First-principles data

GeBi2Te4 [R-3m, rhombohedral], two-dimensional (2D) nanosheet, layer count 1 | DFT (LDA) | ionization potential: 5.4 eV
WSeS [C2/m, monoclinic], two-dimensional (2D) nanosheet, 2 layers thick | PBE+D3(BJ) | ionization potential: 5.0 eV
ordered PtS0.25Se1.75 [Pm, monoclinic], two-dimensional (2D) nanosheet, 2 layers thick | r2SCAN+rVV10 (remark: doubtful) | ionization potential: 5.5 eV
Ge (110) surface [I4/mmm, tetragonal], 12.2 Å slab, dangling bonds saturated with H | DFT (LDA) | ionization potential: 4.5 eV